Simulation summary

SG4 run on Mg3CuZn2CdSi2 [Amm2] finished: cell volume per atom = 17 Å³ per atom
PBEsol run on PdHg intermetallic [P2_13], (0 0 1)-oriented surface, slab thickness = 10.4 Å finished: E_surf = 0.9 J/m2
HSE06 run on iron boride (Fe3B4) [Immm], substitutional Ga on the B site (9-fold site), substitution level 1/20 (remark: doubtful) finished: energy of substitution = 2.5 eV
r²SCAN run on potassium iridium sulfide (KIrS2) [P-3m1], (11-20)-oriented surface, slab thickness = 3.7 Å finished: IP = 3.3 eV
PBEsol run on ordered SnSi1.5Ge1.5C [I-4m2], (1 0 0)-oriented surface, slab thickness = 5.6 Å (remark: doubtful: the cells may differ in a second way, such as a distortion that only some of them made, so their differences needn't come from the stated change) finished: E_surf = 1.1 J/m2
WC run on Ga3AlBAs5 [Cm], (0 1 0)-oriented surface, slab thickness = 3.9 Å finished: electron affinity χ = 3.8 eV
r²SCAN run on In3GaAs3P [P4/mmm] finished: cell volume per atom = 22 Å³ per atom
r²SCAN run on Sr2ZrTiO6 [C2/m], Ba substituting for Sr, 1 in 6 finished: a-axis length = 9.846 Å, b = 5.694 Å, cell length c = 5.715 Å, doped-site bond distance d_avg, averaged over the 5 nearest neighbours = 2.763 Å, ΔV_atom/V_atom = 1.185 %